hexagonal Zn3Rh2Hf3 (space group P-62m, no. 189)
functional: DFT (r2SCAN)
ρλ product along the least favorable axis: 21.7 ×10⁻¹⁶ Ω m²

CaYIn6 (space group P4/mmm)
functional: DFT (r2SCAN)
incompressibility: 51 GPa